Crystal & Space group & Case & Method & Typical d$_{NN}$(Ru–Ru) [angstrom] & Typical shortest Ru–Rh distance for each Ru atom [angstrom] & Typical d$_{NN}$(Rh–Rh) [angstrom] \\
\hline
Rh (elemental rhodium) & Fm-3m & randomly distributed substitutional Ru on Rh sites, defect-to-lattice-site ratio 5.8:100 & DFT-PBEsol & 3.40 & 2.64 & 2.66 \\